DFT results

According to DFT-r2SCAN, V₂IrBe₃ (space group No. 166) has a phonon-limited resistivity at room temperature along the most conductive direction (r2SCAN) of 25.15 μΩ cm, a resistivity anisotropy ρ_max/ρ_min (r2SCAN) of 2.17, a phonon-limited resistivity at 77 K from the Ziman formula (r2SCAN) of 5.09 μΩ cm, a temperature coefficient of resistivity (TCR) due to electron-phonon scattering at room temperature of 0.39 % per K, an electron transport lifetime τtr at room temperature (Drude model, r2SCAN) of 7.4 fs and an unscreened plasma frequency ωp from the r²SCAN functional of 4.10 eV.
According to DFT-r2SCAN, RuOsAu₃Al₃ (space group No. 99) has a phonon-limited resistivity at room temperature along the most conductive direction (r2SCAN) of 7.77 μΩ cm, a resistivity anisotropy ρ_max/ρ_min (r2SCAN) of 3.97, a phonon-limited resistivity at 77 K from the Ziman formula (r2SCAN) of 1.95 μΩ cm, a phonon-limited temperature coefficient of resistivity α (r2SCAN, 300 K) of 0.358 % per K, an electron transport lifetime τtr at room temperature (Drude model, r2SCAN) of 16.0 fs and an unscreened plasma frequency ωp from the r²SCAN functional of 5.44 eV.